O-doped Σ3 (112)[1$\bar{1}$0] symmetric tilt grain boundary of fcc Ir, interstitial solute, areal density 1.38 nm⁻² by PBEsol + spin-orbit coupling + Landauer transport (remark: the same calculation in r2SCAN missed its lab check on pure metals' clean boundaries; may not be converged) → change in specific resistance relative to the clean grain boundary -0.017 fΩ m², resistance-area product 0.584 fΩ m², mean probability of electron backscattering at the interface 52.6 %, G/A (Landauer) 0.9005 ×10¹⁵ S/m²